- LaPtTe (Pnma): r²SCAN+rVV10 average volume per atom 26.1 Å³/atom
- TiPO$_3$F$_3$ (P2$_1$/m), no spin: r²SCAN+rVV10 calculated bandgap energy 2.71 eV